According to PBE, Cl replacing Se (next to 1 Cd, 1 Mg and 4 Sn) in MgCdSn₂Se₄ [#65] (12.5% Cl) has a density of states within about 0.4 eV of the Fermi level of 0.165 states/eV per atom.

At the PBEsol level, a neutral Co-on-Si antisite defect in CoSi₂ [#166] (under -2.25% of biaxial strain in the (111) plane, 24-atom cell) shows a density of states within about 0.4 eV of the Fermi level of 0.404 states/eV per atom, a net spin moment of the cell of 0.061 μB and a largest spin moment on one atom of 0.049 μB.

At the r2SCAN level, Heusler Ni₂MnSn [#225] shows a density of states within about 0.4 eV of the Fermi level of 0.574 states/eV per atom, a spin polarisation near the Fermi level of -30.67 % and a largest spin moment on one atom of 3.881 μB.

At the PBEsol level, rock-salt EuO (remark: doubtful) shows a density of states within about 0.4 eV of the Fermi level of 0.845 states/eV per atom and a spin polarisation near the Fermi level of 80.24 %.